Calculated properties

Formula  Space group  Method  Longitudinal speed of sound in a polycrystal [km/s]  Transverse speed of sound in a polycrystal [km/s]  Elastic Debye temperature [K]
ordered Mg0.75Cd0.25O  P-43m  PBEsol  6.411  3.029  432.7